First-principles data

DFT-r2SCAN run on reduced-density amorphous InGaZnO4 (ρ = 5.53 g cm⁻³), O atom (bonded to 3 In and 1 Ga; to 3 In without the defect; 3.04 Å from the defect) at an O vacancy with one H 4.3 Å away (charge +1; as H on metal; the missing O was bonded to 3 Ga and 1 Zn; the metals nearest to the vacant site are Ga at 2.1 Å, Zn at 2.2 Å, Ga at 2.4 Å, Ga at 2.5 Å and Ga at 3.1 Å) (remark: such values missed their lab check; a learned potential made the glass; the structure isn't a minimum in HSE06) finished: ¹⁷O quadrupolar coupling constant C_Q = 2.26 MHz, quadrupolar asymmetry = 0.64
rev-vdW-DF2 run on Q³ α-cristobalite SiO2(101) surface (4.9 SiOH nm⁻²), band of the rock of CH2 bonded to C and Zn (mixed with the rock of CH3 bonded to C; one mode per cell) at the reacting site after the step Hf-O-H* + ZnEt2 → Hf-O-ZnEt* + C2H6 (earlier: HfCl4 binds at O-H and loses Cl as HCl, then H2O replaces the grafted group's Cl with OH, releasing HCl (three times)), in-plane cell area of 1.6 nm² (remark: not checked against measurements; the product may have lower forms) finished: infrared intensity per cell for polarization perpendicular to the surface = 2.0 km/mol
ωB97X-D3(BJ) run on AlH(CH3)F + HF → AlHF2 + CH4 TS (protolysis, gas phase), along the singlet reaction coordinate finished: length of the breaking Al–C bond = 2.04 Å, Mayer bond order of the breaking Al–C bond = 0.83, length of the breaking H–F bond = 1.05 Å, Mayer bond order of the breaking H–F bond = 0.61, r_Al–F (forming bond) = 1.93 Å, MBO(Al···F) for the bond being formed = 0.47
DFT-HSE06 run on theta-aluminum(III) oxide, O-site F next to O-site F, charge +1, spin 1/2, on the O site with 3 Al at a mean 1.83 Å and the O site with 3 Al at a mean 1.79 Å, about C1 symmetry, nucleus: O with 4 Al at 1.79 to 2.00 Å, 3.27 Å from the atom with the most spin (remark: this charge is never the stable one) finished: a_iso(¹⁷O) = -47.5 MHz, ¹⁷O dipolar hyperfine coupling T (A∥ = a_iso + 2T) = -5.32 MHz, nuclear quadrupole coupling constant of ¹⁷O = -1.04 MHz, η_EFG = 0.43, integrated spin magnetization in the atom's Voronoi volume = 0.042 electrons, integrated s spin density inside the atomic PAW sphere = 0.005 electrons
DFT-r2SCAN run on amorphous In-Ga oxide (In:Ga = 3:1), In atom (bonded to 6 O; 3.81 Å from the defect) at an O vacancy (charge +2; the missing O was bonded to 3 In and 1 Ga; nearest metals In at 2.0 Å, In at 2.0 Å, Ga at 2.2 Å, In at 2.6 Å and Ga at 3.7 Å) (remark: not checked against measurements; a learned potential made the glass; without the cell's charged background, about 0.2 eV higher per unit of positive charge; with the core hole its sign may differ) finished: initial-state In 1s core-level shift (CLS) from the mean In binding energy in the defect-free film = -0.06 eV, initial-state In 1s core-level shift (CLS) from the same atom's binding energy in the pristine structure = 0.15 eV
LAK on r2SCAN geometries run on amorphous ternary oxide containing indium and gallium in a mole ratio of 2 to 1, In atom (bonded to 6 O; 3.24 Å from the defect) at an O vacancy holding one H (charge +1; as H on metal; the missing O was bonded to 2 In and 1 Ga; nearest metals In at 1.9 Å, Ga at 2.0 Å, In at 2.5 Å, In at 3.4 Å and In at 3.4 Å) (remark: such values missed their lab check, which had only other elements; a learned potential made the glass) finished: ¹¹⁵In C_Q = -56 MHz
rev-vdW-DF2 run on Ru(CH2CHCHCH2)(CO)3* dissociation into Ru(CH2CHCHCH2)(CO)2* and CO* on Ru(0001) (remark: this method missed its lab check; a ligand is bound by another atom than usual) finished: intrinsic activation energy of the surface step, from the adsorbed reactant = 0.70 eV
r2SCAN+rVV10 run on lone ruthenium adatom on a pseudomorphic Cu monolayer film on Pt(111) (remark: not checked against measurements; the search for paths was incomplete; the adatom is metastable, as it's lower once it enters or rearranges the surface; it's partly embedded in the top layer; functionals disagree on its spin; the added element's arrangement is assumed) finished: adatom migration barrier for hopping in the most favorable direction = 0.172 eV, E_exch, barrier for swapping with a top-layer atom = 0.058 eV
DFT-r2SCAN run on amorphous In-Zn oxide (In:Zn = 1:3), Zn atom (bonded to 4 O; 3.42 Å from the defect) at interstitial H (charge -1; as H on metal; nearest metals Zn at 1.6 Å, In at 1.9 Å, Zn at 2.4 Å, Zn at 3.1 Å and Zn at 3.4 Å) (remark: not checked against measurements; a learned potential made the glass; usually not the lowest form at this charge; without the cell's charged background, about 0.2 eV higher per unit of positive charge; with the core hole its sign may differ) finished: initial-state Zn 1s core-level shift (CLS) from the mean Zn binding energy in the defect-free film = 0.69 eV, initial-state Zn 1s core-level shift (CLS) from the same atom's binding energy in the pristine structure = 0.15 eV
detailed balance with unit sticking on RPBE//rev-vdW-DF2 run on NH3 on (010)-oriented ScSi with a mixed Sc/Si terminating layer (crystal axes chosen so that c < a < b) (remark: the same calculation in rev-vdW-DF2 missed its lab check on binding energies) finished: log10 k_des (s⁻¹) at 200 °C = 8.6, log10 k_des (s⁻¹) at 300 °C = 9.6, log10 k_des (s⁻¹) at 400 °C = 10.3
rev-vdW-DF2 run on bare Si(001)-2×1, band of the wag of BH2 bonded to C and Si (one mode per cell) at the reacting site after the step BH3(g) → BH2* + H* (at the two atoms of one dimer (bare Si and bare C)), in-plane cell area of 2.4 nm² (remark: the product may have lower forms) finished: ν̃_harm = 951 cm⁻¹
LAK with a full core hole on r2SCAN geometries run on amorphous Ga-Zn oxide (Ga:Zn = 1:2), O atom (neighbours Zn at 1.92 Å (which has 4 O), Zn at 1.93 Å (4 O), Zn at 1.95 Å (5 O), Zn at 2.07 Å (5 O)), defect-free, quenched sample 6, 1 eV broadening, energy scale calibrated to ZnO's measured peak (remark: such values missed their lab check; a learned potential made the glass) finished: O K-edge absorption onset at a cross section of 0.25 Mb = 532.03 eV, center of mass of the O K-edge XAS spectrum between 528 and 548 eV = 538.75 eV, position of the 1st of 3 absorption peaks at the O K edge = 534.2 eV, energy of the 2nd of 3 peaks in the O K-edge XANES = 537.5 eV, E_peak (O K-edge absorption, peak 3 of 3) = 543.3 eV